Simulation summary

crystal, system, functional, remark, result
"amorphous MoO3 with an OH density of 4.1 nm⁻², as a model of native Mo oxide", "reaction Ru(chd)(CO)3 → Ru(chd)(CO)2* + CO (Ru(chd)(CO)3 = tricarbonyl(1,3-cyclohexadiene)ruthenium), in-plane cell area 1.46 nm²", rev-vdW-DF2//r2SCAN+rVV10, "r2SCAN+rVV10 missed its lab check on barriers; an electron probably moves on adsorption; from a constrained structure, not a true saddle; one patch of a glass that a learned potential made", energy barrier with respect to the adsorbed state 1.05 eV
amorphous Si3N4 with 4.3 NH2 and 4.3 NH per nm², "reaction NH2* + ethanedithiol → C2H5S2* + NH3 (ethanedithiol = 1,2-ethanedithiol), 1.16 nm² cell", r2SCAN+rVV10, this method missed its lab check on barriers; a higher saddle may lie on the way; its edge-sharing tetrahedra may be unusually reactive; one patch of a glass that a learned potential made; the saddle covers only part of the step; the slab has a lower form, energy barrier with respect to the adsorbed state 0.92 eV; apparent activation energy relative to the separated reactants 0.12 eV
H-covered Ge(110), "reaction Si3H8(g) + H* → SiH3* + Si2H6(g) (exchange with a surface group; the two bonds swap partners) at a surface Ge atom, 1.36 nm² cell", rev-vdW-DF2//r2SCAN+rVV10, not checked against measurements; a lower path may exist, "activation energy with respect to the adsorbed reactant 1.98 eV; TS energy vs. separated reactants 1.64 eV; reverse activation energy from the adsorbed products 2.19 eV; ΔE‡_overall, largest rise from any state to a subsequent one, desorption step included 1.98 eV"
LaF3(0001) surface, "ligand transfer F* + SiCl(CH3)3 → Cl* + SiF(CH3)3, which hands Cl to a top La atom (originally bonded to 9 F), 1.33 nm² slab cell", RPBE//r2SCAN+rVV10, r2SCAN+rVV10 missed its lab check on barriers, reaction barrier with respect to the adsorbed reactant 1.18 eV; ETS relative to the separated reactants 1.51 eV; reverse activation energy from the adsorbed products 0.49 eV
hydroxylated α-Al2O3(0001) surface (15.3 bridging OH nm⁻²), "reaction O-H* + ZrCp(NMe2)3 → O-Zr(C5H5)(NMe2)2* + HNMe2 (first ligand exchange), in-plane supercell area 1.37 nm²", rev-vdW-DF2//r2SCAN+rVV10, r2SCAN+rVV10 missed its lab check on barriers, activation energy with respect to the adsorbed reactant 1.09 eV; TS energy vs. separated reactants 0.24 eV; reverse activation energy from the adsorbed products 0.36 eV
SiO2(101) surface in the α-cristobalite phase with a silanol number of 4.9 OH/nm² (single silanols), "etch step (*O)3SiF + COF2(g) → (*O)2SiF2 + *OCOF (COF2 breaking the Si-O back bond), A_cell = 1.63 nm²", rev-vdW-DF2//r2SCAN+rVV10, r2SCAN+rVV10 missed its lab check on barriers, reaction barrier measured from the adsorbed initial state 1.83 eV; ETS (relative to separated reactants) 1.42 eV; reverse activation energy 1.23 eV
β-ZrF4(100) with one added ZrF4 unit, "ligand transfer F* + SiCl2(CH3)2 → Cl* + SiFCl(CH3)2, which hands Cl to the added Zr atom (originally bonded to 6 F), 1.54 nm² slab cell", ωB97M-V//r2SCAN+rVV10, r2SCAN+rVV10 missed its lab check on barriers, "reaction barrier with respect to the adsorbed reactant 0.64 eV; ETS relative to the separated reactants -0.02 eV; reverse activation energy from the adsorbed products 0.88 eV; max_(i<j) (Ej − Ei) along the reaction path, including desorption 0.92 eV"
"Si0.5Ge0.5(100)-(2×1), with one F on each dimer atom", "etch step (*GeF)(*Si)2SiF + HF(g) → (*GeF)(*Si)SiF2 + *SiH (HF breaking the Si-Si back bond), at the Si that starts bonded to F at 1.60, Si at 2.35, Si at 2.36 and Ge at 2.47 Å, whose 2.36 Å bond breaks, 1.22 nm² cell", r2SCAN+rVV10, this method missed its lab check on barriers; one random arrangement of the alloy, reaction barrier measured from the adsorbed initial state 1.64 eV; ETS (relative to separated reactants) 1.05 eV; reverse activation energy 1.99 eV
OH-terminated amorphous HfO2 (6.7 OH nm⁻²), "reaction O-H* + InMe3 → O-InMe2* + CH4 (InMe3 = trimethylindium), in-plane cell area 1.19 nm²", HSE06-D3(BJ)//r2SCAN+rVV10, r2SCAN+rVV10 missed its lab check on barriers; one patch of a glass that a learned potential made, energy barrier with respect to the adsorbed state 0.54 eV; apparent activation energy relative to the separated reactants -0.84 eV
"clean Si(001)-2x1, rebonded SB-stepped", "reaction SiH2Cl2(g) → SiHCl2* + H* (dissociative adsorption) at two neighbouring rebonded atoms at a step's foot (bare Si and bare Si), in-plane supercell area 4.73 nm²", rev-vdW-DF2//r2SCAN+rVV10, "r2SCAN+rVV10 missed its lab check on barriers; the steps were kept buckled, though a level form with spins is lower in some methods", activation energy with respect to the adsorbed reactant 0.24 eV; TS energy vs. separated reactants -0.39 eV; overall kinetic barrier (largest cumulative energy climb between any state and a later one) 0.24 eV
bare W(110), "reaction W(CO)6 → W(CO)5* + CO* (dissociative adsorption), 1.13 nm² cell", RPBE//r2SCAN+rVV10, r2SCAN+rVV10 missed its lab check on barriers; a barrierless path may exist; a higher saddle may lie on the way; a lower path may exist; the saddle covers only a later part of the step, activation barrier from the start of the path 0.26 eV; TS energy vs. separated reactants -1.95 eV; reverse activation energy 0.62 eV
bare TiN(100) slab, "reaction ethanedithiol → C2H5S2* + H* (by S-H scission, with the H going to the surface's N; ethanedithiol = 1,2-ethanedithiol), in-plane cell area 1.16 nm²", RPBE//r2SCAN+rVV10, r2SCAN+rVV10 missed its lab check on barriers; its electronic state is in doubt, energy barrier with respect to the adsorbed state 0.21 eV